{"compound": "amorphous Ga2O3", "system": "reaction Ga-O + HBr → Ga-Br + H-O of one molecule with one Ga-O bond, at one 2.01 Å bond picked as typical, with the attacked Ga bonded to 6 O, and the leaving O to 3 Ga at angles of 107° and 131° to the bond", "method": "PBE0-D3(BJ) on r2SCAN+rVV10 geometries", "remark": "the same calculation in r2SCAN+rVV10 missed its lab check on reaction energies; a learned potential made the glass; other bonds change too; the search is unsure in glasses with a metal; the molecule falls apart with no barrier", "reaction energy (from the free gas and the empty glass, negative if favourable) [eV]": 1.00}
{"compound": "SiBr3N(CH3)2(ads) → SiBr2N(CH3)2(ads) + Br(ads) on clean Si-terminated ZrSi2(021), axes c < a < b", "method": "rev-vdW-DF2", "remark": "not checked against measurements", "reaction energy (each species adsorbed separately) [eV]": -1.59}
{"compound": "amorphous CaMgSi2O6", "system": "reaction Si-O + NH3 → Si-NH2 + H-O of one molecule with one Si-O bond, at one 1.68 Å bond picked as typical, with the attacked Si bonded to 4 O, and the leaving O to 2 Si and 1 Mg at angles of 96° and 126° to the bond", "method": "rev-vdW-DF2 on r2SCAN+rVV10 geometries", "remark": "the same calculation in r2SCAN+rVV10 missed its lab check on reaction energies; a learned potential made the glass; other bonds change too; the search is unsure in glasses with a metal; includes a lasting rearrangement of the glass", "reaction energy (from the free gas and the empty glass, negative if favourable) [eV]": 1.20}
{"compound": "the reaction Hf(NH2)Cl* → Hf(HCl)(NH)* on Hf/N-terminated HfN(100)", "method": "optB88-vdW//rev-vdW-DF2", "remark": "this method puts whole depositions too far uphill", "reaction energy (each species adsorbed separately) [eV]": 3.36}
{"compound": "reaction Cu(Me-amd)* + H* → Cu* + HMe-amd* on Al/Cu-terminated θ-CuAl2(101)", "system": "HMe-amd: N,N'-dimethylacetamidine, Me-amd: N,N'-dimethylacetamidinate", "method": "rev-vdW-DF2", "remark": "this method puts whole depositions too far uphill", "reaction energy (each species adsorbed separately) [eV]": 0.56}
{"compound": "the reaction CH2CH* → CH2* + CH* on Co/Si-terminated CoSi2(110)", "method": "optB88-vdW//rev-vdW-DF2", "remark": "not checked against measurements", "reaction energy (each species adsorbed separately) [eV]": -0.04}
{"compound": "the reaction Ta(CH3O)4(NH)* + H* → Ta(CH3O)3(NH)* + CH3OH* on N-terminated ε-TaN(10-11)", "method": "RPBE//rev-vdW-DF2", "remark": "this method puts whole depositions too far uphill", "reaction energy (each species adsorbed separately) [eV]": 0.27}
{"compound": "conversion of adsorbed Ir(CH2CHCH2)2 and adsorbed oxygen into adsorbed Ir(CH2CHCH2) and adsorbed CH2CH(CH2)O on Ir(100)", "method": "r2SCAN+rVV10//rev-vdW-DF2", "remark": "this method puts whole depositions too far uphill", "reaction energy (each species adsorbed separately) [eV]": -0.05}
{"compound": "surface reaction of adsorbed AlH(CH3)2I with adsorbed Cu, giving adsorbed Al(CH3)2I and CuH, on the mixed Al/Cu-terminated (001) face of η2-CuAl with axes ordered b < c < a", "method": "rev-vdW-DF2", "remark": "this method puts whole depositions too far uphill", "reaction energy (each species adsorbed separately) [eV]": -0.57}
{"compound": "the reaction AlH(Me-amd)* → Al(Me-amd)* + H* on Ni(111)", "system": "Me-amd: N,N'-dimethylacetamidinate", "method": "rev-vdW-DF2", "remark": "this method puts whole depositions too far uphill", "reaction energy (each species adsorbed separately) [eV]": -0.67}
{"compound": "bare GaN(10-10)", "system": "etch step CCl4(g) → CCl3 (on 2 Ga) + Cl (on 1 Ga), where the CCl3 is held only through its Cl, with no bond from its C to the surface (CCl4 breaking its C-Cl bond), 0.99 nm² cell", "method": "r2SCAN+rVV10", "remark": "not checked against measurements; a far lower form of the product probably exists; the path was followed in a higher electronic state", "reaction energy (from the separated reactants to the product) [eV]": -0.94}
{"compound": "hydrogenated amorphous Si network (H12Si108) in which 10% of the atoms are H", "system": "reaction Si-H + HCl → Si-Cl + H2 of one molecule with one Si-H bond, d(Si–H) = 1.49 Å, site selected for a low-lying TS, Si attacked (Si–H 1.49 Å, Si–Si 2.34, 2.36, 2.37 Å), H leaving (bonded to 1 Si)", "method": "PBE0-D3(BJ) on r2SCAN+rVV10 geometries", "remark": "the same calculation in r2SCAN+rVV10 missed its lab check on reaction energies; a learned potential made the glass; some cells of the glass have a lower form", "reaction energy (from the free gas and the empty glass, with the by-product removed to the gas, negative if favourable) [eV]": 0.04}
{"compound": "step Si2H6* + F* → SiH3SiH2* + HF* on Ru(0001) with a preadsorbed F coverage of 11.8 nm⁻²", "system": "periodic surface cell of 1.02 square nanometres", "method": "optB88-vdW//rev-vdW-DF2", "remark": "not checked against measurements; it may split as it lands; an adsorbed state may be short-lived", "reaction energy (each species adsorbed separately) [eV]": -1.21}
{"compound": "reaction Si2H6* → 2 SiH3* on Ni-terminated δ-Ni2Si(100) (axes b < a < c) precovered with 2.9 PF3 per nm²", "system": "periodic surface cell of 1.05 square nanometres", "method": "optB88-vdW//rev-vdW-DF2", "remark": "not checked against measurements; the layer rearranges into a higher form than its reference, and a lower one may exist; it may split as it lands", "reaction energy (each species adsorbed separately) [eV]": -0.45}
{"compound": "the reaction Al(CH2CHCH2)(C2H5)* → Al(C2H5)* + CH2CHCH2* on Al-terminated NiAl(100)", "method": "r2SCAN+rVV10//rev-vdW-DF2", "remark": "this method puts whole depositions too far uphill", "reaction energy (each species adsorbed separately) [eV]": -0.68}
{"compound": "the reaction Al(CH3CH(CH2)CH3)2(Cp)* → Al(CH3CH(CH2)CH3)2* + (Cp)* on Al/Ru-terminated RuAl(110)", "method": "RPBE//rev-vdW-DF2", "remark": "this method puts whole depositions too far uphill; an adsorbate's ring lies on the surface, and has nearly left its metal", "reaction energy (each species adsorbed separately) [eV]": -0.56}
{"compound": "GaP(110), otherwise clean", "system": "reaction Ga(C2H5)2* → GaC2H5* + H* + C2H4(g) (β-hydride elimination; the group's β H atom goes to a surface Ga atom that is three or more bonds from its site) at two bonded surface atoms (Ga-H and P-Ga(C2H5)2), computational cell spanning 1.25 nm^2", "method": "rev-vdW-DF2//r2SCAN+rVV10", "remark": "not checked against measurements", "reaction energy (to the separated products) [eV]": 1.27, "reaction energy (to the adsorbed products, before desorption) [eV]": 0.70, "desorption energy of the gaseous product [eV]": 0.57}
{"compound": "hydroxylated α-Al2O3 substrate, (0001) face, bridging OH site density 15.3 nm⁻²", "system": "reaction O-H* + O-SiH3* → (O)2SiH2* + H2 (later ligand exchange; following O-H* + SiH3(NiPr2) → O-SiH3* + HNiPr2; the grafted Si is bonded to one O of the surface), 1.37 nm² simulation cell", "method": "r2SCAN+rVV10", "remark": "not checked against measurements", "reaction energy (to the separated products, at the best site found) [eV]": -0.32}
{"compound": "vitreous GeSe2", "system": "reaction Se-Se + H2 → Se-H + H-Se of one molecule with one Se-Se bond, at a representative 2.35 Å bond whose attacked Se binds 1 Se and 1 Ge and whose leaving Se binds 1 Se and 1 Ge at 94° to the bond", "method": "rev-vdW-DF2 on r2SCAN+rVV10 geometries", "remark": "the same calculation in r2SCAN+rVV10 missed its lab check on reaction energies; a learned potential made the glass", "reaction energy (from the free gas and the empty glass, negative if favourable) [eV]": 0.00}
{"compound": "the reaction Si2H6* → 2 SiH3* on Si-terminated Mo3Si(110) precovered with 7.4 Br per nm²", "system": "1.35 nm² cell", "method": "optB88-vdW//rev-vdW-DF2", "remark": "not checked against measurements; the layer rearranges into a higher form than its reference, and a lower one may exist; an adsorbed state may be short-lived", "reaction energy (each species adsorbed separately) [eV]": 1.07}
{"compound": "2×2 adatom structure of clean Si(111)", "system": "reaction Si2Cl6(g) → SiCl3* + SiCl3* (dissociative adsorption; SiCl3 goes to the Si rest atom and SiCl3 to the Si adatom) at an adatom and the nearest rest atom (bare Si and bare Si), 1.54 nm² simulation cell", "method": "rev-vdW-DF2//r2SCAN+rVV10", "remark": "not checked against measurements", "reaction energy (from the separated reactants to the product) [eV]": -2.37}
{"compound": "otherwise clean InP(111)A (2×2)", "system": "reaction C2H5* + H* → C2H6(g) (recombinative desorption) at two bonded surface atoms (In-C2H5 and P-H), 1.80 nm² simulation cell", "method": "rev-vdW-DF2//r2SCAN+rVV10", "remark": "not checked against measurements", "reaction energy (to the separated products) [eV]": -0.40, "reaction energy (to the adsorbed products, before desorption) [eV]": -0.59, "desorption energy of the gaseous product [eV]": 0.19}
{"compound": "the reaction NH* → H* + N* on Al/Co-terminated CoAl(110) precovered with 6.6 AlCl per nm²", "system": "0.91 nm² cell", "method": "r2SCAN+rVV10//rev-vdW-DF2", "remark": "not checked against measurements; the slab's lower magnetic state isn't used", "reaction energy (each species adsorbed separately) [eV]": 0.09}
{"compound": "decomposition step of surface-bound cyclic CH(O)CHCHCHCHCH to cyclic CCHCH(O)CHCHCH plus adsorbed H on W(110)", "method": "RPBE//rev-vdW-DF2", "remark": "not checked against measurements", "reaction energy (each species adsorbed separately) [eV]": -0.48}